YPt3(100)/AgIn5Se8(001) stack / r2SCAN+rVV10 (remark: this method failed a lab check: work of separation) / W_sep: 1.65 J/m2
CdCl2 on SbI3 / r2SCAN+rVV10 with HSE06 band edges (remark: this method failed a lab check: barrier for holes) / valence band offset Ev(bottom layer) − Ev(top layer): 2.49 eV
I41/amd In2S3(001) on Pm-3m SrTiO3(100) / r2SCAN+rVV10 with HSE06 band edges / valence band offset Ev(film) − Ev(substrate): 0.851 eV / conduction band offset Ec(film) − Ec(substrate): -0.553 eV
Cu2GeTe3(010)/Nb2Se(001) stack / r2SCAN+rVV10 / W_sep: 0.704 J/m2 / shortest film–substrate distance: 2.80 Å / work function difference (film minus the substrate): 0.963 eV
TiMo in Pm-3m / r2SCAN / total magnetic moment per atom: 0.00 μ_B/atom
Fm-3m TbAs(100) on Fm-3m SnF3(100) / r2SCAN+rVV10 / shortest film–substrate distance: 2.21 Å / interface dipole barrier: -1.59 eV
bixbyite-type Sc2O3(110)–TiN(001) interface / r2SCAN+rVV10 (remark: this method failed a lab check: a work of adhesion's change between two substrates) / equilibrium wetting angle θeq: 95.7 deg
CuTc on amorphous ZrO2 / r2SCAN (remark: a learned potential made the glass; this method failed a lab check: effective work function on HfO₂) / metal gate effective work function: 4.12 eV
RbCl(110)/rhombohedral BaTiO3(11-20) interface / r2SCAN+rVV10 with HSE06 band edges / valence band offset Ev(film) − Ev(substrate): -1.02 eV / conduction band offset Ec(film) − Ec(substrate): 1.60 eV
Pmn21 Cu2MgSiS4(010) on Pnma SrV2O6(100) / r2SCAN+rVV10 / W_sep: 0.335 J/m2 / shortest film–substrate distance: 1.97 Å / interface dipole barrier: -1.09 eV
tetragonal PbTiO3(100)/hexagonal MoS2(0001) interface / r2SCAN+rVV10 with HSE06 band edges / valence band offset Ev(film) − Ev(substrate): -0.248 eV / conduction band offset Ec(film) − Ec(substrate): 1.16 eV
monolayer HfS2 stacked on monolayer InSe / r2SCAN+rVV10 with HSE06 band edges / conduction band offset Ec(top layer) − Ec(bottom layer): -0.776 eV
Mg2Ge(110)/Ge(110) interface, lattice match 3 / r2SCAN+rVV10 with HSE06 band edges / valence band offset Ev(film) − Ev(substrate): -0.323 eV / conduction band offset Ec(film) − Ec(substrate): -0.573 eV
Ge0.1875Si0.8125/Sn0.09375Si0.90625 heterojunction, (001) orientation, at the in-plane lattice constant of Ge0.1875Si0.8125 / HSE06 with spin–orbit coupling / conduction band offset Ec(second layer) − Ec(first layer): -0.0552 eV / valence band offset Ev(first layer) − Ev(second layer): -0.197 eV / computed band gap of the first layer: 1.04 eV / computed band gap of the second layer: 0.788 eV
Ga0.5625Al0.4375As/Al0.1875Ga0.8125As0.5625Sb0.4375 heterojunction, (001) orientation, at the in-plane lattice constant of GaAs / HSE06 with spin–orbit coupling / conduction band offset Ec(second layer) − Ec(first layer): -0.0604 eV / valence band offset Ev(first layer) − Ev(second layer): -0.765 eV / computed band gap of the first layer: 1.92 eV / computed band gap of the second layer: 1.09 eV
Lu on top of Ge(110) / r2SCAN / interfacial energy γ: -3.81 J/m2